DFT results

We ran LAK on N_O in an amorphous-ZrO2 stack with TiN(001) electrodes on both sides (2.1 Å from the outermost atomic plane of the electrode at interface 1, coordinated by 1 Ti and 3 Zr, 8.6×10¹³ cm⁻²) (remark: one site in one model; includes another atom's leaving its site) and found that its number of Bader electrons that the electrode gains from the defect is 0.31 and its Bader charge of the N atom is -1.74 e.
We ran binary-encounter-Bethe (BEB) theory on Hartree-Fock orbitals with an ωB97M-V threshold on gaseous SbF (name: antimony monofluoride) (remark: not checked against measurements) and found that its peak total electron-impact ionization cross section is 5.37 Å² and its electron energy at the peak of the ionization cross section is 64 eV.
When La/Sc co-doped SrTiO3 perovskite (1 La replacing Sr and 1 Sc replacing Ti per 8 f.u.) (one quasi-random cell, stress-free, space group R3, pseudocubic axes a ≤ b ≤ c, single domain at 0 K and fixed strain) is calculated with PBEsol (remark: the same calculation in r2SCAN+rVV10 missed its lab check; a very soft mode makes the permittivity uncertain along one axis; the cell is polar, so this may be a frozen ferroelectric's response; omits the quantum motion that keeps real SrTiO3 non-polar), the mean static permittivity is 106, the static permittivity along a is 106, the static permittivity along b is 106 and the static permittivity along c is 106.
We ran r²SCAN on an In atom (bonded to 6 O; 3.23 Å from the defect) at interstitial H (charge -1; as H on metal; nearest metals In at 1.9 Å, In at 1.9 Å, Ga at 2.5 Å, Ga at 2.6 Å and In at 3.2 Å) in amorphous In-Ga oxide (In:Ga = 2:1) (remark: not checked against measurements; a learned potential made the glass; usually not the lowest form at this charge; includes a lasting rearrangement of the glass; without the cell's charged background, about 0.2 eV higher per unit of positive charge; with the core hole its sign may differ) and found that its initial-state In 1s binding-energy shift (relative to its element's mean in the defect-free film) is -0.50 eV and its initial-state In 1s binding-energy shift (relative to the same atom without the defect) is -0.34 eV.
We ran LAK ΔSCF on r2SCAN geometries on an O atom (neighbours Ga at 1.82 Å (which has 3 O), Zn at 1.94 Å (4 O), In at 2.07 Å (5 O); 2.84 Å from the defect) at an O vacancy (charge 0; the missing O was bonded to 2 In and 1 Ga; nearest metals In at 1.7 Å, Ga at 1.7 Å, In at 1.8 Å, Zn at 3.4 Å and In at 3.8 Å) in InGaZnO4 (amorphous, low density, 4.75 g/cm³) (remark: not checked against measurements; a learned potential made the glass) and found that its core-level O 1s binding-energy shift (relative to its element's mean in the defect-free film) is 0.02 eV.
When a peroxide O-O dimer (self-trapped holes, defect charge +2) in amorphous In-Ga-O (1:2 In:Ga) (within a few angstroms of one oxygen site at the valence band top, originally bonded to gallium at 1.95 Å and indium at 2.14 and 2.23 Å, Fermi level at the conduction band bottom, relative to the film without the defect) is calculated with HISS (remark: a learned potential made the glass; not checked against measurements, and a related check on crystals missed; one site in one model), the formation energy (charge +2) is 3.88 eV.
We ran DD-RSH-CAM on the point defect Ag_Zr in m-zirconia and found that its highest stable charge is 1 e and its lowest stable charge is -3 e.
When gaseous PMe2 (name: dimethylphosphorus) is calculated with ωB97M-V//ωB97X-D3(BJ), the P 3p share of the extra electron's orbital in the relaxed anion is 90 %, the H 1s share of the extra electron's orbital in the relaxed anion is 8 % and the root-mean-square radius of the extra electron's orbital in the relaxed anion is 1.8 Å.
We ran rev-vdW-DF2 on the Mo(111) surface with adsorbed Mo(cyclo[CCHCHCHCH])(CH2CHCH2)(CO)2 (remark: some starts fell apart, so it may be short-lived) and found that its shortest bond from adsorbate Mo to surface Mo is 2.57 Å, its shortest bond from adsorbate C to surface Mo is 2.13 Å, its shortest bond from adsorbate O to surface Mo is 2.07 Å, its longest Mo-C bond length within the adsorbate is 2.53 Å, its longest C-C bond length within the adsorbate is 1.51 Å and its longest C-O bond length within the adsorbate is 1.38 Å.
When a Si vacancy (V_Si) near the interface of SiO2 with the polar basal faces of 4H-SiC (3.2 Å deep in 4H-SiC, interface 1, Si-face (0001) 4H-SiC/SiO2) is calculated with HISS (remark: one site in one model; a metastable level in HSE06; the defect moves or rebonds away from this site; the same calculation in HSE06 missed its lab check), the transition level above valence band of 4H-SiC (+1/0) is 2.73 eV and the transition level above valence band of 4H-SiC (0/-1) is 1.29 eV.
When an isolated neutral Cu–Ru atom pair (state: lowest found, ratio: interaction energy / unscreened nuclear repulsion energy) is calculated with scalar-relativistic r2SCAN (remark: not checked against measurements), the screening function (0.3 Å apart) is 0.133, the screening function (0.35 Å apart) is 0.104, the screening function (0.4 Å apart) is 0.0822, the screening function (0.45 Å apart) is 0.0661, the screening function (0.5 Å apart) is 0.0540 and the screening function (0.6 Å apart) is 0.0341.
When an isolated pair of neutral Y and Sb atoms (lowest electronic state found, head-on collision, by centre-of-mass energy) is calculated with scalar-relativistic r2SCAN (remark: not checked against measurements), the distance of closest approach (at 1 eV) is 2.104 Å, the distance of closest approach (at 3 eV) is 2.011 Å, the distance of closest approach (at 10 eV) is 1.810 Å, the distance of closest approach (at 30 eV) is 1.544 Å, the distance of closest approach (at 100 eV) is 1.229 Å and the distance of closest approach (at 300 eV) is 0.949 Å.
We ran LAK on r2SCAN geometries on an O atom (bonded to 2 In and 2 Ga; 2.41 Å from the defect) at an O vacancy (charge 0; the missing O was bonded to 1 In and 3 Ga; nearest metals Ga at 1.3 Å, In at 2.2 Å, Ga at 2.4 Å, Ga at 3.0 Å and In at 3.5 Å) in amorphous oxide of In and Ga in the atomic ratio 1:5 (remark: such values missed their lab check; a learned potential made the glass) and found that its quadrupole coupling C_Q of ¹⁷O is -2.16 MHz.
When the reactant complex of the gas-phase protolysis TaF5 + (CH3)3CNH2 → Ta((CH3)3CNH)F4 + HF (singlet) is calculated with r2SCAN-D4//ωB97X-D3(BJ) (remark: not checked against measurements), the enthalpy at 298 K relative to the separated reactants is -140.6 kJ/mol.
When atomic F adsorbed on TiN(111), with a full layer of NH in the places of the next N (coverage of 1.08 × 10¹⁴ cm⁻²) is calculated with RPA@PBEsol//r2SCAN+rVV10 (remark: not checked against measurements; an idealized termination; a bond of the surface opens), the adsorption energy (negative if bound) is -3.58 eV.
We ran HSE06-D3(BJ)//r2SCAN+rVV10 on the reaction O-[C2H6ClSi]* + HfCl4 → O-HfCl3* + [C2H6ClSi]Cl at a full inhibitor layer of dichlorodimethylsilane (bound by SiMe2Cl2 + H* → SiC2H6Cl* + HCl; 2.8 per nm²) on amorphous SiO2 with 4.1 OH per nm² (1.45 nm² cell) (remark: not checked against measurements; one patch of a glass that a learned potential made; the slab has a lower form) and found that its transition-state energy (relative to the separated reactants) is 1.39 eV, its activation barrier (from the adsorbed state) is 2.02 eV, its reaction energy (from the separated reactants to the adsorbed products) is 0.01 eV and its reaction energy (from the separated reactants to the separated products) is 0.27 eV.
We ran r2SCAN + Landauer transport on the rock-salt TiN(001) / hcp Ru(0001) junction (listed from the bottom up, matched at 11:16 surface cells, strained by up to 1.5%, each crystal's close-packed rows turned from the last one's by 4°) (remark: this method missed its lab check on sharp joins of pure metals; an idealized interface; a lower structure may exist) and found that its specific resistance is 1.09 fΩ m², its mean electron reflection probability (incident from the lower TiN) is 51.3 %, its mean electron reflection probability (incident from the upper Ru) is 67.7 % and its Landauer conductance per area is 0.5469 ×10¹⁵ S/m².
When the point defect O_Si in diamond cubic silicon [Fd-3m, No. 227] (lowest-energy configuration for each charge state) is calculated with DD-r2SCAN, the lowest principal value of the elastic dipole (positive if it expands the crystal) (charge -1, Fermi level at the valence band top) is -16.7 eV, the middle principal value of the elastic dipole (positive if it expands the crystal) (charge -1, Fermi level at the valence band top) is -5.5 eV and the highest principal value of the elastic dipole (positive if it expands the crystal) (charge -1, Fermi level at the valence band top) is 1.4 eV.
We ran ωB97M-V//r2SCAN+rVV10 on the reaction GaCl* + 2 F* → Ga vacancy + GaF2Cl(g) at a top Ga atom (originally bonded to 5 F) on amorphous GaF3 (1.39 nm² slab cell) (remark: not checked against measurements; one site of one small amorphous model) and found that its desorption energy of the etch product is 2.96 eV.
We ran r²SCAN on an In atom (bonded to 6 O; 2.60 Å from the defect) at interstitial H (charge -1; as a hydroxyl; nearest metals In at 2.6 Å, In at 2.8 Å, Zn at 2.8 Å, In at 2.9 Å and Zn at 3.0 Å) in amorphous mixed oxide of indium, gallium and zinc in the atomic proportions 4:2:3 (remark: such values missed their lab check, which had only other elements; a learned potential made the glass; it may ionize in a larger cell; metals trap two of the electrons, and in HSE06 such forms are almost never as stable as charge +1) and found that its quadrupole coupling C_Q of ¹¹⁵In is 195 MHz and its field-gradient asymmetry η is 0.75.
We ran r2SCAN+rVV10 on an unsupported (100) nanosheet comprising 6 cationic layers of orthorhombic Pca21-HfO2 (polar axis c, 1×2 cell, bare, doped with 1 Ti for Hf per 51 Å² cell, dopants in the second cation layer) (remark: not checked against measurements; the k-mesh can miss a band edge) and found that its ionisation energy (face near the dopants) is 7.64 eV, its ionisation energy (far face) is 7.65 eV, its electron affinity (face near the dopants) is 4.35 eV, its electron affinity (far face) is 4.35 eV and its calculated band gap (counting any surface states) is 3.29 eV.
We ran PBEsol on Pt_3 on clean tetragonal W2N(001) (β-Mo2N structure) (most stable of the structures adsorbed flat) (remark: the surface is metastable, as it has a lower form; the flat form isn't level) and found that its shortest Pt-Pt distance within the cluster is 2.52 Å, its shortest distance to a surface W atom is 2.53 Å, its net Bader charge on the cluster is -1.81 e, its net Hirshfeld spin moment on the cluster is 0.0 μB and its adhesion energy against the free cluster frozen in this shape (positive if bound) is 12.77 eV.
We ran transition-state theory on CCSD(T)//PBE0-D3(BJ) on the gas-phase reaction BiH3 + NH3 → BiH2(NH2) + H2 (remark: not checked against measurements; the barrier from the reactants' complex may be much higher) and found that its log10 of the rate per molecule in s⁻¹ under 100 Pa of the co-reactant (200 °C) is -16.8, its log10 of the rate per molecule in s⁻¹ under 100 Pa of the co-reactant (300 °C) is -13.2 and its log10 of the rate per molecule in s⁻¹ under 100 Pa of the co-reactant (400 °C) is -10.7.
We ran r²SCAN on (La, Al)-codoped Pbcn HfO2 with 3.12% La and 3.12% Al on the cation sublattice and 1.56% compensating vacancies on the O sublattice (zero pressure, one Hf30LaAlO63 SQS) (remark: not checked against measurements) and found that its shortest edge of the pseudocubic cell is 4.916 Å, its middle edge of the pseudocubic cell is 5.213 Å and its longest edge of the pseudocubic cell is 5.701 Å.